Ag1 O8 Sc1 W2 [C2/c] (at 600 kelvin) was studied in r²SCAN, where its median v_g of heat-carrying phonons along the κ_max direction equals 1.9 km/s and its median τ_ph (heat carriers, highest-κ direction) equals 3.3 ps.